Computed values

We ran hybrid DFT (HSE06) on N on O's site next to Sr on Hf's site in monoclinic HfO2 (P21/c) (charge +2, spin 1/2, on the O site with 3 Hf at a mean 2.08 Å, about C1 symmetry, nucleus: Hf with 7 O at 2.03 to 2.36 Å, 3.24 Å from the atom with the most spin) and found that its Voronoi spin population of the atom is 0.010 electrons, its p-orbital spin population in the atom's PAW sphere is 0.001 electrons and its d-orbital spin population in the atom's PAW sphere is 0.007 electrons.
When the reaction Ru(Me-amd)2(CO)2* → Ru(CH3NC(CH3)NCH2)(Me-amd)(CO)2* + H* on Ru(0001) precovered with 4.4 C2H5 per nm² (1.59 nm² cell, Me-amd: N,N'-dimethylacetamidinate) is calculated with RPBE//rev-vdW-DF2 (remark: the layer rearranges into a higher form than its reference, and a lower one may exist; the search may have missed a lower arrangement of the layer; it binds differently on the clean surface), the ΔE_TS relative to the clean surface (gas-phase reference for both) is 3.53 eV.